First-principles data

Within CCSD(T)//ωB97X-D3(BJ), gaseous TaF5(PH3) (name: pentafluoro(phosphine)tantalum) (remark: not checked against measurements) is found to have a vertical ionization energy of 12.09 eV, an adiabatic ionization energy (the cation is in loosely held pieces) of 9.88 eV, a vertical electron affinity of 0.03 eV, an adiabatic electron affinity of 0.82 eV and an anion vertical detachment energy of 1.64 eV.

Within rev-vdW-DF2//r²SCAN+rVV10, the reaction In(dmae)3* → In vacancy + In(dmae)3(g) (dmae = 2-dimethylaminoethoxide) at a top In atom (originally bonded to 3 O and 3 F) on fluorine-terminated bixbyite-type In2O3(111) with a F surface density of 3.4 nm⁻² (surface unit cell of 1.78 nm²) (remark: not checked against measurements; a state may be metastable; crowded by its periodic images) is found to have a desorption energy of the etch product of 5.35 eV.

Within r²SCAN+rVV10, monoclinic HfO2, space group P21/c, with Ca on 3.12% and Ta on 6.25% of cation sites (stress-free, Hf29Ta2CaO64 SQS supercell, one configuration) (remark: not checked against measurements) is found to have a mean optical permittivity of 4.62.

Within DD-PBE0 on HSE06 geometries, Co_C in cubic diamond (C) (charge state -1, S = 1, approximately C_3v symmetry) is found to have a net spin on all the C atoms of 0.79 electrons and a net spin on all the Co atoms of 1.21 electrons.

formation of cyclo[C(O)CH2CH2CCHCH2CH2CH]* and H* from cyclo[C(O)CH2CH2CHCHCH2CH2CH]* on the Pt(111) facet was studied in r²SCAN+rVV10//rev-vdW-DF2 (remark: not checked against measurements), where its reaction energy (each species adsorbed separately) equals -0.14 eV.

NO adsorbed on Rh(111) precovered with 1.9 (Cp) per nm² (1.57 nm² cell) was studied in optB88-vdW//rev-vdW-DF2 (remark: the same calculation in rev-vdW-DF2 missed its lab check on clean surfaces; the clean surface's cell may differ in width), where its change in adsorption energy from the clean surface (positive if weaker) equals -0.12 eV.

A Zn atom (bonded to 4 O; to 5 O without the defect; 2.53 Å from the defect) at an O vacancy (charge +2; the missing O was bonded to 1 In, 1 Ga and 2 Zn; nearest metals Ga at 2.0 Å, Zn at 2.1 Å, Zn at 2.5 Å, In at 2.7 Å and Ga at 3.5 Å) in non-crystalline In–Ga–Zn oxide with [In]:[Ga]:[Zn] = 1:3:2 was studied in r²SCAN (remark: not checked against measurements; a learned potential made the glass; includes a lasting rearrangement of the glass; without the cell's charged background, about 0.2 eV higher per unit of positive charge; with the core hole its sign may differ), where its initial-state Zn 1s binding-energy shift (relative to its element's mean in the defect-free film) equals 0.59 eV and its initial-state Zn 1s binding-energy shift (relative to the same atom without the defect) equals 0.79 eV.

The V_O–Y_La center in A-La2O3 (charge -1, spin 1/2, on the O site with 6 La at a mean 2.73 Å, about C1 symmetry, nucleus: La with 7 O at 2.31 to 2.76 Å, 3.96 Å from the atom with the most spin) was studied in HSE06 (remark: this charge is never the stable one; the defect's images may have set the spin's place; the isotropic part lacks core polarization), where its isotropic ¹³⁹La hyperfine coupling a equals 15.6 MHz and its axial ¹³⁹La hyperfine coupling b (A∥ = a + 2b) equals 0.30 MHz.

an adsorbed Pt monomer at a type-B step (triangular microfacet) on Hf(0001) was studied in RPBE (remark: the same calculation in r2SCAN+rVV10 missed its lab check on metal adatoms; the program warned about an electronic state), where its adsorption energy at the step's foot, from the free atom (negative if bound) equals -7.111 eV.

dissociation of adsorbed HCl into Cl and H on the mixed Al/Co-terminated (110) surface of CoAl at a precoverage of 7.7 Cl per nm² (0.91 nm² surface supercell) was studied in harmonic transition-state theory on rev-vdW-DF2 (remark: this method missed its lab check on clean surfaces' barriers; any barrier to entering the layer is left out; the saddle is mainly another motion than the bond's breaking), where its log10 of the reaction probability per collision from the gas (300 °C, if the layer doesn't block it) equals -2.8.

A Ga atom (bonded to 4 O at 1.82 to 1.88 Å) (the lower in coupling of 2 such) in amorphous In-Ga mixed oxide with a molar In-to-Ga ratio of 1:2 (pristine, quenched model 8) was studied in r²SCAN (remark: such values missed their lab check; a learned potential made the glass), where its quadrupole coupling C_Q of ⁷¹Ga equals 12.5 MHz and its field-gradient asymmetry η equals 0.40.

Al(C2H5)3Cl* + RuCl(CO)3* -> Al(C2H5)2Cl* + Ru(C2H5)Cl(CO)3* on Al/Ru-terminated RuAl (110) was studied in harmonic transition-state theory on optB88-vdW//rev-vdW-DF2 (remark: the same calculation in rev-vdW-DF2 missed its lab check on barriers; a bond is so stretched that an adsorbate may be little more than its pieces; a lower path, on which other bonds change too, may exist; the barrier may be far too high, as the path may not begin at the reactant's lowest pose; only an estimate, as no saddle converged), where its log10 of the forward rate constant in s⁻¹ (200 °C, per site at unit coverages) equals -8.1, its log10 of the forward rate constant in s⁻¹ (300 °C, per site at unit coverages) equals -4.6 and its log10 of the forward rate constant in s⁻¹ (400 °C, per site at unit coverages) equals -2.1.